Simulation summary

[r2SCAN+rVV10] Ta2CrFe in Fm-3m, cubic, (001) plane strained biaxially by +2%: volume = 14.6 Å³ per atom
[HSE12] LiC2S2 in C2/m, monoclinic: calculated smallest direct gap = 2.340 eV
[HSE06] BaSr3Ni4Si4 in I4mm, +2.25% biaxial strain in the (100) plane, other dimensions held: density of states within about 0.4 eV of the Fermi level = 0.539 states/eV per atom, energy relative to the unstrained cell = 5.628 meV/atom, mean in-plane stress, positive in tension = 1.356 GPa
[PBEsol] Sn3Pb5O12 in P1, triclinic, biaxially strained by +1% in the (001) plane, cell otherwise fixed: lowest optical phonon at the zone centre (negative if imaginary) = 40.35 cm⁻¹
[HLE16] KTaO3 in Pm-3m: mean electronic relative permittivity = 5.522, long-wavelength refractive index (mean over directions) = 2.350, birefringence (extraordinary less ordinary index) = 0.000; vs observed: electronic permittivity = 4.592, refractive index = 2.216 (single crystal)
[r²SCAN] HfTaIn4 in P4/mmm, tetragonal, (001) plane strained biaxially by +2%: strain normal to the (001) plane = -1.071 %
[r²SCAN] ScAlWO6 in P312, trigonal (remark: without LO-TO splitting): highest zone-center phonon = 832 cm⁻¹
[LDA] Co3Rh in Pm-3m, cubic (remark: doubtful: it includes the strain energy of another functional's geometry): formation energy = 0.13 eV per atom
[r²SCAN] PbNb2O6 in C2/m, monoclinic (remark: without LO-TO splitting): highest zone-center phonon = 834 cm⁻¹
[HISS] ZnMoO4 in P2_1/c, monoclinic, (001) plane strained biaxially by -0.5%: calculated band gap = 6.51 eV; vs observed: unstrained ZnMoO4 (wolframite, P2/c): band gap = 3.22 eV
[AM05] CoMoN2 in P6_3mc, hexagonal: calculated band gap = 0.00 eV
[r²SCAN] GeTaSi2C3Sn in Cm, monoclinic (remark: without LO-TO splitting): highest zone-center phonon = 770 cm⁻¹
[HSE06] Ti4Pt4In2BiSb in I-4, tetragonal: highest zone-centre vibration of the computed cell = 264.6 cm⁻¹, energy of mixing from Ti2Pt2InSb and Ti2Pt2InBi in the I-42d structure = 0.721 meV/atom
[r2SCAN+rVV10] Pb2SnCl6 in R-3m, rhombohedral: density = 4.582 g/cm³, mean distance to the nearest neighbour = 2.894 Å, lattice constant a = 4.340 Å, lattice constant c = 49.70 Å, mean distance from the Cl site to its 3 nearest neighbours = 2.895 Å
[PBEsol] LiMgN in F-43m: volume = 10.2 Å³ per atom
[SOGGA] AlB2-type CrB2, biaxially strained by +2.25% in the (11-20) plane, cell otherwise fixed: lowest optical phonon at the zone centre (negative if imaginary) = 399.6 cm⁻¹